DFT results

| Crystal | Case | Theory | Remark | IR band intensity per simulation cell (electric field along the surface normal) [km/mol] |
|---|---|---|---|---|
| NH₂/NH-terminated β-Si₃N₄(0001) (6.0 NH₂ nm⁻², 6.0 NH nm⁻²) | band of the antisymmetric C-H stretch of CH3 bonded to N (the lower in wavenumber of 2 such; 4 modes per cell) at the reacting site before the step N-Hf(NH2)(NMe2)2* + NH3 → N-Hf(NH2)2(NMe2)* + HNMe2 (earlier: Hf(NMe2)4 binds at N-H and loses NMe2 as HNMe2, then NH3 replaces the grafted group's NMe2 with NH2, releasing HNMe2), 1.5 nm² cell | rev-vdW-DF2 | not checked against measurements | 120 |